| Formula | System | Functional | Harmonic mode frequency ω (64-site supercell, Brillouin zone sampled at one point) [cm⁻¹] |
|---|---|---|---|
| silicon | Ge(Si)–Cᵢ pair, charge +1, Cs symmetry, local vibrational mode: the 2nd highest of 2 | HSE06 at r2SCAN's lattice | 872 |